Computed values

Formula; Symmetry; System; Method; Result
PbAt2; P6_3mc, No. 186; uniaxial [11-20] strain of +2.4%; rVV10; "energy relative to the unstrained cell 1.314 meV/atom; uniaxial stress, positive in tension 0.391 GPa"
Ba2InAuAs2; P-6m2; -; SevenNet-0 (machine-learned potential); "elastic constant C44 7.52 GPa; Poisson's ratio (Hill average) 0.413; longitudinal speed of sound in a polycrystal 2.498 km/s; transverse speed of sound in a polycrystal 0.961 km/s; elastic Debye temperature 103.7 K"
niobium hydride Nb2H; C2/m, No. 12; -; r2SCAN; "density of states within about 0.2 eV of the Fermi level 0.554 states/eV per atom; mean Fermi velocity 5.157 10⁵ m/s; Drude plasma energy (mean over directions) 6.386 eV; resistivity times mean free path, ρλ (mean over directions) 8.182 10⁻¹⁶ Ω m²"
scandium bismuth oxide ScBiO3; Cc, No. 9; -; PET-OMAD-S (machine-learned potential); lowest optical phonon at the zone centre (negative if imaginary) 21.35 cm⁻¹